First-principles data

Yb in place of Li at the 180° domain wall on (11-20) in R3c LiNbO3, the Y wall, charge +2, defect at (0.25, 0.25, 0.25) of the non-polar parent's rhombohedral cell, one defect per 82 Å² of wall
functional: PBEsol on r2SCAN+rVV10 geometries
remark: not checked against measurements; uncorrected for its images' field, which can attract the wall
barrier to the wall stepping through the defect in the more favourable direction: 0.177 eV
harder-direction activation barrier for a domain-wall step across the defect: 0.182 eV
largest overall uphill energy for the domain wall to get past the defect, easier of the two directions: 0.261 eV
overall DW propagation barrier across the defect site (harder direction): 0.272 eV

a vacancy of N at the 180° domain wall on (21-30) in wurtzite AlN, an IDB* with a kink every 2½ cells, whose step moves those kinks, charge +1, one defect per 123 Å² of wall
functional: HSE06 on r2SCAN+rVV10 geometries
remark: not checked against measurements; uncorrected for its images' field, which can attract the wall
barrier to the wall stepping through the defect in the more favourable direction: 0.889 eV
harder-direction activation barrier for a domain-wall step across the defect: 0.892 eV
largest overall uphill energy for the domain wall to get past the defect, easier of the two directions: 1.719 eV
overall DW propagation barrier across the defect site (harder direction): 1.719 eV

Be on the Al site at the 180° domain boundary on the (10-10) plane in wurtzite AlN, the zigzag inversion boundary IDB*, charge -1, one defect per 93 Å² of wall, wall moving held flat
functional: r2SCAN+rVV10
remark: not checked against measurements; uncorrected for its images' field, which can attract the wall
barrier to the wall stepping through the defect in the more favourable direction: 2.770 eV
harder-direction activation barrier for a domain-wall step across the defect: 2.966 eV
largest overall uphill energy for the domain wall to get past the defect, easier of the two directions: 3.268 eV
overall DW propagation barrier across the defect site (harder direction): 3.268 eV

Al(Hf) substitutional point defect at the 180° domain wall with (010) wall plane in FE orthorhombic Pca2_1 HfO2, with the tetragonal pattern reversed and the polar layers in register, which is locally Pbca, at -2% biaxial strain across the polar axis, charge -1, defect at (0, 0, 0) of the non-polar parent's cell, one defect per 52 Å² of wall, wall moving with oxygen crossing the cation plane
functional: HSE06 on r2SCAN+rVV10 geometries
remark: not checked against measurements; uncorrected for its images' field, which can attract the wall
barrier to the wall stepping through the defect in the more favourable direction: 0.653 eV
harder-direction activation barrier for a domain-wall step across the defect: 0.889 eV
largest overall uphill energy for the domain wall to get past the defect, easier of the two directions: 1.069 eV
overall DW propagation barrier across the defect site (harder direction): 1.080 eV